Computed values

strontium pyrovanadate (C2/m, No. 12), electrons | r²SCAN+SOC | Seebeck coefficient S at T = 600 K and doping concentration 1e+18 cm⁻³: -816 μV/K | Seebeck coefficient S at T = 600 K and doping concentration 1e+19 cm⁻³: -617 μV/K | Seebeck coefficient S at T = 600 K and doping concentration 1e+20 cm⁻³: -419 μV/K | Seebeck coefficient S at T = 600 K and doping concentration 1e+21 cm⁻³: -222 μV/K
RBBF (R-3c, No. 167), at T = 300 K | DFT-r2SCAN | cubic anharmonic force as a percentage of the harmonic force at classical thermal displacements: 14 | four-phonon scattering as a percentage of all scattering of heat-carrying phonons: 19 | coherences' conductivity κ_C as a percentage of total lattice thermal conductivity: 8
Ag1 Pb1 Sm1 (P6_3mc, No. 186) | r²SCAN+SOC (remark: The undoped crystal's own electrons and holes change the coefficient by 10 μV/K or more up to 10²⁰ per cm³ at 300 K, up to 10²⁰ at 600 K and up to 10²¹ at 900 K, and the second set's often at heavier doping and lower temperature too. Those values, of which some even have their sign reversed, hang on the overlap, and on giving electrons and holes the same relaxation time. r2SCAN can close a real gap. In the DFT code and without spin-orbit coupling, HSE06 gives these bands no gap) | ratio of electrical conductivity to relaxation time at 300 K without doping: 50 ×10¹⁸ per Ω m s | ratio of electrical conductivity to relaxation time at 600 K without doping: 50 ×10¹⁸ per Ω m s | ratio of electrical conductivity to relaxation time at 900 K without doping: 52 ×10¹⁸ per Ω m s
As3 P1 Sn2 Zn2 (C2, No. 5), holes | HSE06+SOC | Seebeck coefficient S at T = 900 K and doping concentration 1e+18 cm⁻³: 614 μV/K | Seebeck coefficient S at T = 900 K and doping concentration 1e+19 cm⁻³: 425 μV/K | Seebeck coefficient S at T = 900 K and doping concentration 1e+20 cm⁻³: 242 μV/K | Seebeck coefficient S at T = 900 K and doping concentration 1e+21 cm⁻³: 103 μV/K
CdI2-type silicon disulfide | r²SCAN+rVV10 | avg. on-site spring constant k of Si: 216 N/m | avg. on-site spring constant k of S: 173 N/m
SnPO3F (P21/c), holes | HSE06+SOC | Seebeck coefficient S at T = 300 K and doping concentration 1e+18 cm⁻³: 571 μV/K | Seebeck coefficient S at T = 300 K and doping concentration 1e+19 cm⁻³: 375 μV/K | Seebeck coefficient S at T = 300 K and doping concentration 1e+20 cm⁻³: 192 μV/K | Seebeck coefficient S at T = 300 K and doping concentration 1e+21 cm⁻³: 68 μV/K
Ca5 Mg1 Se6 (C2/m, No. 12), holes | HSE06+SOC | Seebeck coefficient S at T = 300 K and doping concentration 1e+18 cm⁻³: 487 μV/K | Seebeck coefficient S at T = 300 K and doping concentration 1e+19 cm⁻³: 291 μV/K | Seebeck coefficient S at T = 300 K and doping concentration 1e+20 cm⁻³: 118 μV/K | Seebeck coefficient S at T = 300 K and doping concentration 1e+21 cm⁻³: 33 μV/K
In1 La1 O6 Te1 (P312, No. 149), electrons | r²SCAN+SOC | Seebeck coefficient S at T = 600 K and doping concentration 1e+18 cm⁻³: -500 μV/K | Seebeck coefficient S at T = 600 K and doping concentration 1e+19 cm⁻³: -304 μV/K | Seebeck coefficient S at T = 600 K and doping concentration 1e+20 cm⁻³: -130 μV/K